First-principles data

BiTi2O6 (P-1) / r2SCAN+rVV10 / energy of formation: -2.64 eV/atom
Fe2Ga2Te5 (C2) / r2SCAN+rVV10 / energy of formation: -0.19 eV/atom
V4AlC4 (I4/m) / DFT-r2SCAN / volume: 9.9 Å³/atom
Cu2TaO4 (P21/c) / DFT-r2SCAN / volume: 13.6 Å³/atom
Y2ZnRuO6 (P21/c) / DFT-r2SCAN / energy of formation: -2.54 eV/atom
Fe3GaIr2O9 (P63/mcm) / DFT-HSE06 / calculated least direct gap: 1.25 eV
Y2Ni2S5 (Immm) / r2SCAN+rVV10 / net moment: 0.00 μB/atom
Zn2Sc2S5 (Cc) / r2SCAN+rVV10 / volume: 20.5 Å³/atom
YInN2 (Fd-3m) / DFT-r2SCAN / density: 7.07 g/cm³ / energy above competing phases: 90 meV/atom / cohesive energy: 4.96 eV/atom
CoThCl6 (C2/c) / r2SCAN+U+rVV10 (remark: the magnetic order is undecided) / largest atomic moment: 2.68 μB / magnetisation: 0.18 T / lead of parallel spins over the best other order: 0.0 meV per magnetic atom
MgTiTe (P4/nmm) / r2SCAN+rVV10 / density: 4.83 g/cm³ / energy above competing phases: 54 meV/atom / cohesive energy: 3.71 eV/atom / states at Fermi level: 0.36 per eV per atom
BeNiAlO4 (Pnma) / r2SCAN+U / largest atomic moment: 0.96 μB / magnetisation: 0.20 T / lead of parallel spins over the best other order: 4 meV per magnetic atom
ZnFeInO4 (P2/m) / r2SCAN+U / volume: 11.9 Å³/atom
W5AuBi (P4mm) / DFT-r2SCAN / density: 16.88 g/cm³ / energy above competing phases: 51 meV/atom / states at Fermi level: 0.39 per eV per atom
ZnZrN2 (Pna21) / DFT-HSE06 / calculated least direct gap: 4.04 eV / calculated band gap with spin-orbit coupling: 3.74 eV
yttrium orthoniobate (I41/amd) / DFT-r2SCAN / net moment: 0.00 μB/atom
Bi2RuO6 (Cm) / r2SCAN+rVV10 / volume: 12.8 Å³/atom
TiMnRu2(331) surface (Fm-3m) / DFT-r2SCAN / surface energy: 2.67 J/m2
Cu5InSe4 (P-4) / r2SCAN+rVV10 / energy of formation: -0.22 eV/atom
CdAuS2 (P-1) / r2SCANh / calculated band gap: 1.12 eV
LaMoN3 (Cm) / DFT-HSE06 / calculated band gap: 0.82 eV
Ag2ZnSiS4 (I-42m) / r2SCAN+rVV10 / net moment: 0.00 μB/atom
HgAs2S4 (P21/c) / DFT-r2SCAN / net moment: 0.00 μB/atom
NaLi2Ti3H3F18 (P1) / G0W0 from r2SCAN / least direct gap by G0W0 from r2SCAN: 9.18 eV / excess of the least direct gap over the band gap by G0W0 from r2SCAN: 0.00 eV